Calculated properties

At the DFT (PBE) level, Al<sub>2</sub>Zn<sub>2</sub>CdO<sub>6</sub> (R3m) shows a hole eff. mass (directional harmonic avg.) of 1.278 m_e.

According to MACE-MPA-0+D3(BJ) (machine-learned potential), an isolated sheet of Sn<sub>2</sub>CO<sub>2</sub> (isotropic in-plane strain of +1.5%) (remark: without LO-TO splitting) has a highest optical phonon frequency at Γ of 525 cm^-1.

According to DFT-LDA, VGe3 (Pm-3n) has a D(E) averaged from about 0.2 eV below to about 0.2 eV above E<sub>F</sub> of 0.683 states/eV per atom, an electron spin polarization in an energy window around E<sub>F</sub> of -34.21 % and a largest on-site spin moment of 1.268 Bohr magnetons.

At the DFT (PBEsol) level, AlZrHf<sub>2</sub> (Pmm2) (biaxial ε<sub>∥</sub> = +0.8%, (010) plane) shows a calculated E<sub>g</sub> of 0.00 eV.

At the revTPSS level, SnIn<sub>2</sub>Ag (Cmmm) (remark: doubtful) shows a mean Fermi velocity ⟨v<sub>F</sub>⟩ of 9.564 10⁵ m/s.

At the DFT (PBE) level, PtCu2 (P-3m1) (+1.5% biaxial strain in the (0001) plane, other dimensions held) (remark: without LO-TO splitting) shows a highest optical phonon frequency at Γ of 222 cm^-1.

At the PBE0 level, SnSi<sub>2</sub>O<sub>6</sub> (C2) (P = 6 GPa) shows a calculated E<sub>g</sub> of 5.91 eV.

At the HSE06@PBE level, bismuth selenide (Bi<sub>2</sub>Se<sub>3</sub>) (Pnma) (biaxial ε<sub>∥</sub> = -1.6%, (010) plane) shows a calculated direct band gap of 1.270 eV. In the lab, unstrained Bi2Se3 (tetradymite type, R-3m) shows a band gap of 0.28 eV.

According to DFT (PBE), Ga5AlN6 (P3m1) (-1.2% biaxial strain in the (0001) plane) has a strain energy of 4.301 meV atom⁻¹ and a mean in-plane stress σ<sub>∥</sub> (positive = tensile) of -5.011 GPa.

According to DFT (PBE), ZrLi<sub>4</sub>S<sub>3</sub>O (Cmc2<sub>1</sub>) (+1.6% strain along [100], no Poisson relaxation) (remark: doubtful) has an electron band mass of 1.81 m_e.

At the DFT (PBEsol) level, SnGeSi<sub>2</sub>O<sub>8</sub> (Imm2) (biaxial ε<sub>∥</sub> = +2%, (001) plane) shows a hole eff. mass (directional harmonic avg.) of 1.404 m_e, a strain energy of 7.685 meV atom⁻¹ and a mean in-plane stress σ<sub>∥</sub> (positive = tensile) of 6.710 GPa.

According to AM05, L10 NiPt (P = 4 GPa) has an atomic volume of 12.5 Å3/atom.